Simulation summary

* (101) surface of α-cristobalite SiO2 with a single-silanol density of 4.9 nm⁻², etch step (*CH2)2(*O)SiF + HF(g) → (*CH2)2SiF2 + *OH (HF breaking the Si-O back bond; CH2 in place of two of the site's O neighbours), 1.63 nm² supercell: r2SCAN+rVV10 final-state length of the newly formed Si–F bond 1.61 Å, final-state length of the newly formed O–H bond 0.97 Å
* silicon (100) surface in the 2×1 reconstruction with one fluorine atom at each end of every dimer, etch step (*O)(*Si)(*SiF)SiF + HF(g) → (*O)(*SiF)SiF2 + *SiH (HF breaking the Si-Si back bond; O inserted in one of its back bonds), 1.18 nm² supercell: r2SCAN+rVV10 final-state length of the newly formed Si–F bond 1.58 Å, final-state length of the newly formed Si–H bond 1.47 Å